Computed values

Task: estimate the r²SCAN+rVV10 result for the random-alloy phase of Mg$_{0.896}$Zn$_{0.104}$Se (P6$_{3}$mc).
Answer: average Mg–Se nearest-neighbor distance 2.56 Å and average Zn–Se nearest-neighbor distance 2.47 Å

Task: estimate the DFT (r2SCAN) result for the random-alloy phase of Ta$_{0.722}$V$_{0.278}$Si$_{2}$ (P6$_{2}$22).
Answer: average Ta–Si nearest-neighbor distance 2.68 Å and average V–Si nearest-neighbor distance 2.63 Å

Q: What does r²SCAN+rVV10 give for the random-alloy phase of TiTe$_{0.485}$S$_{1.515}$ (P-3m1)?
A: The average Ti–Te nearest-neighbor distance is 2.77 Å and the average Ti–S nearest-neighbor distance is 2.42 Å.

Q: What does DFT (r2SCAN) give for the random-alloy phase of Cu$_{2}$Mg$_{0.75}$Mn$_{0.25}$SiSe$_{4}$ (Pmn2$_{1}$)?
A: The average Mg–Se nearest-neighbor distance is 2.59 Å and the average Mn–Se nearest-neighbor distance is 2.55 Å.

Q: What does DFT (r2SCAN) give for the random-alloy phase of Ba$_{0.35}$Sr$_{0.65}$MoO$_{4}$ (I4$_{1}$/a)?
A: The average Ba–O nearest-neighbor distance is 2.73 Å and the average Sr–O nearest-neighbor distance is 2.62 Å.

Q: What does r²SCAN+rVV10 give for the random-alloy phase of Ge$_{0.743}$Sr$_{0.257}$Te (Fm-3m)?
A: The average Ge–Te nearest-neighbor distance is 3.10 Å and the average Sr–Te nearest-neighbor distance is 3.26 Å.

Task: estimate the DFT (r2SCAN) result for a random alloy of Mg2Ge0.114Si0.886 (Fm-3m).
Answer: average Mg–Ge nearest-neighbor distance 2.75 Å and average Mg–Si nearest-neighbor distance 2.75 Å

Task: estimate the DFT (r2SCAN) result for the random-alloy phase of YLuO$_{3}$ (Ia-3).
Answer: average Y–O nearest-neighbor distance 2.28 Å and average Lu–O nearest-neighbor distance 2.24 Å

Task: estimate the r²SCAN+rVV10 result for the random-alloy phase of Bi$_{1.889}$In$_{0.111}$Se$_{3}$ (R-3m).
Answer: average Bi–Se nearest-neighbor distance 2.96 Å and average In–Se nearest-neighbor distance 2.81 Å

Task: estimate the DFT (r2SCAN) result for the random-alloy phase of YSi$_{0.75}$Co$_{0.25}$ (Cmcm).
Answer: mean nearest-neighbour Si–Si distance 2.46 Å, average Si–Co nearest-neighbor distance 2.43 Å and mean nearest-neighbour Co–Co distance 2.25 Å

Q: What does DFT (r2SCAN) give for a random alloy of La0.5Mg0.5CoGe (P4/nmm)?
A: The average La–Co nearest-neighbor distance is 3.01 Å, the average La–Ge nearest-neighbor distance is 3.15 Å, the average Mg–Co nearest-neighbor distance is 2.77 Å and the average Mg–Ge nearest-neighbor distance is 3.05 Å.

Q: What does r²SCAN+rVV10 give for a random alloy of Hg0.257Zn0.743Te (F-43m)?
A: The average Hg–Te nearest-neighbor distance is 2.80 Å and the average Zn–Te nearest-neighbor distance is 2.64 Å.

Q: What does r²SCAN+rVV10 give for the random-alloy phase of Bi$_{0.429}$Sb$_{3.571}$GeTe$_{7}$ (P-3m1)?
A: The average Bi–Te nearest-neighbor distance is 3.14 Å and the average Sb–Te nearest-neighbor distance is 3.09 Å.

Task: estimate the r²SCAN+rVV10 result for a random alloy of As2S2.833O0.167 (P21/c).
Answer: average As–S nearest-neighbor distance 2.28 Å and average As–O nearest-neighbor distance 1.83 Å

Task: estimate the r²SCAN+rVV10 result for the random-alloy phase of Ba$_{1.5}$Sr$_{1.5}$GeO (Pnma).
Answer: average Ba–O nearest-neighbor distance 2.72 Å and average Sr–O nearest-neighbor distance 2.56 Å

Q: What does r²SCAN+rVV10 give for the random-alloy phase of Pb$_{0.867}$Ge$_{0.133}$Se (Fm-3m)?
A: The average Pb–Se nearest-neighbor distance is 3.07 Å and the average Ge–Se nearest-neighbor distance is 2.96 Å.